Computed values

| formula | space group | system | functional | remark | result |
|---|---|---|---|---|---|
| rutile SnO₂ | - | Ni(Sn), charge +1, spin 1/2, about C2v symmetry, nucleus: Sn with 6 O at 2.05 to 2.11 Å, 4.13 Å from the atom with the most spin, mean of 4 alike | DD-PBE0 on HSE06 geometries | the isotropic part lacks core polarization | a_iso(¹¹⁹Sn) 9.90 MHz; anisotropic ¹¹⁹Sn hyperfine coupling constant b (A∥ = a + 2b) -0.35 MHz |
| bare silicon (001) surface with a 2×1 reconstruction | - | band of the wag of GeH2 bonded to Ge (mixed with the wag of H bonded to Ge and Si; the higher in wavenumber of 2 such; one mode per cell) at the reacting site after the step Ge2H6(g) → Ge2H5* + H* (at the two atoms of one dimer (bare Ge and bare Ge)), 2.4 nm² cell | r2SCAN+rVV10 | the product may have lower forms | vibrational frequency in the harmonic approximation 734 cm⁻¹; harmonic wavenumber ν̃ of the deuterated analogue (D instead of H) 525 cm⁻¹ |
| vacancy-compensated Sr-doped Pca2₁ HfO₂, Sr on 6.25% of cation sites and vacancies on 3.12% of O sites | - | clamped to the polar phase's (001) plane at +2% biaxial strain, in its own lowest orientation, one quasi-random Hf30Sr2O62 cell | r2SCAN+rVV10 | not checked against measurements | calculated band gap (counting any defect levels) 4.09 eV |
| a-In–Ga–Zn–O with cation ratio In:Ga:Zn = 1:4:1 | - | O atom (bonded to 1 In and 2 Ga; 3.98 Å from the defect) at interstitial H (charge -1; as H on metal; nearest metals Ga at 1.8 Å, In at 1.9 Å, Ga at 2.2 Å, Ga at 3.2 Å and Ga at 3.3 Å) | HSE06 on r2SCAN geometries | such values missed their lab check; a learned potential made the glass; usually not the lowest form at this charge; includes a lasting rearrangement of the glass | ¹⁷O quadrupole coupling C_Q (eQV_zz/h) 5.53 MHz |
| antipolar orthorhombic (Pbca) ZrO2 with Sr on 3.12% of the cation sites and Mo on 3.12% of the cation sites | - | stress-free, one quasi-random Zr30SrMoO64 cell | r2SCAN+rVV10 | not checked against measurements | energy difference from the polar Pca2_1 phase, E − E(Pca2_1) -15.3 meV per formula unit |
| alpha-cristobalite SiO₂(101) with mixed OSiMe3/OH termination (2.4 and 2.4 groups/nm², respectively) | - | band of the antisymmetric Si-C stretch of CH3 bonded to Si (mixed with the rock of CH3 bonded to Si; one mode per cell) at the reacting site after the step O-H* + SiMe3(NMe2) → O-SiMe3* + HNMe2, 1.6 nm² cell | r2SCAN+rVV10 | not checked against measurements; one of several forms of this termination; the product may have lower forms | IR band intensity per simulation cell (electric field along the surface normal) 0.0 km/mol |
| ZnF₂ (110) surface | - | ligand transfer F* + SiCl(CH3)3 → Cl* + SiF(CH3)3, which hands Cl to a top Zn atom (originally bonded to 5 F), 1.65 nm² cell | ωB97M-V//r2SCAN+rVV10 | not checked against measurements | reactant adsorption energy before reaction (negative means binding) -1.05 eV; energy change of reaction, separated reactants to products after desorption -0.49 eV; reaction energy with products still adsorbed, relative to the separated reactants -1.20 eV; desorption energy (E_des) of the gas-phase product 0.70 eV; reaction energy from the separated reactants to the separated products, in the surface's lowest form found -0.67 eV |
| wurtzite GaN | P63mc | Hg on Ga's site, charge +1, spin 1, about Cs symmetry, nucleus: N with 3 Ga at 1.91 to 1.95 Å and 1 Hg at 2.12 Å, 3.57 Å from the atom with the most spin, mean of 2 alike | DD-PBE0 on HSE06 geometries | - | isotropic hyperfine parameter A_iso of ¹⁴N 1.56 MHz; ¹⁴N dipolar HFCC A_dip (A∥ = A_iso + 2A_dip) 3.30 MHz; ¹⁴N nuclear quadrupole coupling constant 1.43 MHz; integrated spin magnetization in the atom's Voronoi volume 0.158 electrons |
| AlP (F-43m) with a substitutional carbon concentration of 1.5×10²¹ cm⁻³ (6.25% of the aluminum sublattice) | - | periodic array of neutral dopants, at the undoped r2SCAN lattice, no spin-orbit coupling | TASK on r2SCAN geometries | not checked against measurements | majority-spin energy shift due to doping of the lowest-lying state of the split conduction band bottom -0.052 eV; share of spectral weight held by the lowest level resulting from the splitting of the majority-spin CBM 91 %; shift ΔE of the second-lowest CBM-derived majority-spin level upon doping 1.556 eV; second-lowest split CB-edge level spectral weight, majority spin 7 % |
| an O dangling bond (backed by two Al) near the interface of amorphous Al2O3 on monolayer WSe2 | - | 1.5 Å into the amorphous Al2O3 from interface 1 | HISS | one site in one model; one charge is only metastable; includes a wider rearrangement of the stack; the same calculation in HSE06 missed its lab check | ε(0/-1) − E_VBM (monolayer WSe₂) -0.29 eV |
| substrate-free Hf₀.₅Zr₀.₅O₂ film with a thickness of 6 cation layers, cut parallel to the (100) plane of the polar Pca21 crystal | - | polar axis c, Hf and Zr in alternate planes, with 2 H2O taken up on each face per 26 Å² cell | r2SCAN+rVV10 | this method missed its lab check | specific surface energy (mean of both faces, relative to the crystal and free H2O at 0 K) -0.07 J/m² |
| a-Ga-Zn-O (cation ratio Ga:Zn = 5:1) | - | O atom (of a hydroxyl; neighbours Ga at 1.91 Å (which has 4 O), Ga at 1.94 Å (5 O); H at 0.970 Å; 0.97 Å from the defect) at interstitial H (charge +1; as a hydroxyl; nearest metals Ga at 2.4 Å, Ga at 2.5 Å, Ga at 2.9 Å, Ga at 3.0 Å and Ga at 3.0 Å), 1 eV broadening, energy scale calibrated to ZnO's measured peak | r2SCAN with a full core hole | such values missed their lab check; a learned potential made the glass | oxygen K-edge XAS onset (0.25 Mb cross-section threshold) 534.25 eV; O K-edge XAS intensity-weighted average energy (IWAE, 528–548 eV) 539.88 eV; O K-edge XAS peak position (1st of 2 peaks) 536.4 eV; E_peak (O K-edge XAS, 2nd of 2 peaks) 543.9 eV |
| an N vacancy near the interface of Al2O3 on Al0.25Ga0.75N(0001) | - | 6.1 Å into the Al0.25Ga0.75N from interface 2, the N face, (000-1), of Al0.25Ga0.75N against Al2O3, at a site bonded to 4 Ga | HISS | one site in one model; not converged with the cell's size; the same calculation in HSE06 missed its lab check | effective correlation energy U (negative for negative-U behavior), charge state +2 0.01 eV |
| the Si adatom on Si-terminated C49 ZrSi2(130) | - | ideal cut, lowest-energy termination | r2SCAN | not checked against measurements; a lower path may exist; this ideal face wouldn't be stable in equilibrium | Vineyard attempt frequency across [001] 210 THz; ν_imag at the saddle point (magnitude), across [001] 3.6 THz |
| otherwise H-covered Si(110) | - | reaction CH3* + H* → CH4(g) (recombinative desorption) at two top atoms that face each other across a trough (Ge-CH3 and Ge-H), 1.25 nm² cell | RPBE//r2SCAN+rVV10 | r2SCAN+rVV10 missed its lab check on barriers; a state with two lone dangling bonds may have a lower, spin-polarized form | E_a from the start of the path 2.21 eV; reverse activation barrier measured from the adsorbed final state 1.36 eV |
| hydroxylated m-HfO₂(001) with 7.6 bridging OH/nm² | - | band of the O-H stretch of OH bonded to two Hf (one mode per cell) at the reacting site before the step O-H* + O-MoO2Cl* → (O)2MoO2* + HCl (earlier: MoO2Cl2 binds at O-H and loses Cl as HCl), 1.1 nm² cell | PBEsol | such values missed their lab check in r2SCAN+rVV10 | vibrational frequency in the harmonic approximation 3733 cm⁻¹ |